DFT results

[r²SCAN] intermetallic Lu₃Y₇In₆ (space group P6̄2m, hexagonal): net transport spin polarization along the majority-spin direction = -19 %, minimum plasma frequency over all directions = 1.50 eV, largest principal plasma frequency = 1.56 eV, resistivity × mean free path (ρλ) = 36.0 10⁻¹⁶ Ω m², (ρλ)_min (best transport axis) = 35.6 10⁻¹⁶ Ω m², ρλ figure of merit along the least favorable axis = 36.8 10⁻¹⁶ Ω m²
[r2SCAN+rVV10] K₂RhP₂ (potassium rhodium phosphide) (space group Cmcm, orthorhombic): net transport spin polarization along the majority-spin direction = 0.0 %, rms Fermi velocity = 3.24 10⁵ m/s, minimum plasma frequency over all directions = 0.83 eV, resistivity × mean free path (ρλ) = 32.8 10⁻¹⁶ Ω m², (ρλ)_min (best transport axis) = 12.7 10⁻¹⁶ Ω m², ρλ figure of merit along the least favorable axis = 190.1 10⁻¹⁶ Ω m²
[r2SCAN+rVV10] La3Si3Cl2 (space group C2/m): net transport spin polarization along the majority-spin direction = 0.0 %, rms Fermi velocity = 3.34 10⁵ m/s, minimum plasma frequency over all directions = 0.62 eV, resistivity × mean free path (ρλ) = 51.2 10⁻¹⁶ Ω m², (ρλ)_min (best transport axis) = 22.8 10⁻¹⁶ Ω m², ρλ figure of merit along the least favorable axis = 325.9 10⁻¹⁶ Ω m²
[r2SCAN+rVV10] Sc₄CI₄Cl (space group C2/m, monoclinic): net transport spin polarization along the majority-spin direction = 0.0 %, rms Fermi velocity = 2.49 10⁵ m/s, minimum plasma frequency over all directions = 0.36 eV, resistivity × mean free path (ρλ) = 52.0 10⁻¹⁶ Ω m², (ρλ)_min (best transport axis) = 22.6 10⁻¹⁶ Ω m², ρλ figure of merit along the least favorable axis = 520.3 10⁻¹⁶ Ω m²
[r²SCAN] C15 HfV₂: net transport spin polarization along the majority-spin direction = 0.0 %, minimum plasma frequency over all directions = 3.36 eV, largest principal plasma frequency = 3.36 eV, resistivity × mean free path (ρλ) = 10.4 10⁻¹⁶ Ω m², (ρλ)_min (best transport axis) = 10.4 10⁻¹⁶ Ω m², ρλ figure of merit along the least favorable axis = 10.4 10⁻¹⁶ Ω m²
[r²SCAN] intermetallic YCoIn₅ (space group P4/mmm, tetragonal): net transport spin polarization along the majority-spin direction = 0.0 %
[r²SCAN] Y₃Ru₂Ge₃ (yttrium ruthenium germanide) (space group Cmcm, orthorhombic): net transport spin polarization along the majority-spin direction = 0.0 %, minimum plasma frequency over all directions = 1.72 eV, largest principal plasma frequency = 2.79 eV, resistivity × mean free path (ρλ) = 34.0 10⁻¹⁶ Ω m², (ρλ)_min (best transport axis) = 21.8 10⁻¹⁶ Ω m², ρλ figure of merit along the least favorable axis = 50.6 10⁻¹⁶ Ω m²
[r²SCAN] FeNiAs (iron nickel arsenide) (space group P6̄2m, hexagonal): net transport spin polarization along the majority-spin direction = 37 %, minimum plasma frequency over all directions = 2.14 eV, largest principal plasma frequency = 2.29 eV, resistivity × mean free path (ρλ) = 28.5 10⁻¹⁶ Ω m², (ρλ)_min (best transport axis) = 24.7 10⁻¹⁶ Ω m², ρλ figure of merit along the least favorable axis = 30.9 10⁻¹⁶ Ω m²
[r2SCAN+rVV10] Ti2InN (space group P63/mmc): net transport spin polarization along the majority-spin direction = 0.0 %, rms Fermi velocity = 3.36 10⁵ m/s, minimum plasma frequency over all directions = 3.18 eV, resistivity × mean free path (ρλ) = 17.4 10⁻¹⁶ Ω m², (ρλ)_min (best transport axis) = 15.5 10⁻¹⁶ Ω m², ρλ figure of merit along the least favorable axis = 18.5 10⁻¹⁶ Ω m²
[r²SCAN] orthorhombic Ni₃Sb: net transport spin polarization along the majority-spin direction = 0.0 %, minimum plasma frequency over all directions = 4.17 eV, largest principal plasma frequency = 5.79 eV, resistivity × mean free path (ρλ) = 8.8 10⁻¹⁶ Ω m², (ρλ)_min (best transport axis) = 6.8 10⁻¹⁶ Ω m², ρλ figure of merit along the least favorable axis = 12.0 10⁻¹⁶ Ω m²
[r2SCAN+rVV10] intermetallic LuIrSn (space group P6̄2m, hexagonal): net transport spin polarization along the majority-spin direction = 0.0 %, rms Fermi velocity = 4.36 10⁵ m/s, minimum plasma frequency over all directions = 3.03 eV, resistivity × mean free path (ρλ) = 16.9 10⁻¹⁶ Ω m², (ρλ)_min (best transport axis) = 9.9 10⁻¹⁶ Ω m², ρλ figure of merit along the least favorable axis = 26.2 10⁻¹⁶ Ω m²
[GGA-PBEsol] Sr2PtGaGe2 (space group P-6m2): net transport spin polarization along the majority-spin direction = 0.0 %, ħω_p,max − ħω_p,min = 3.45 eV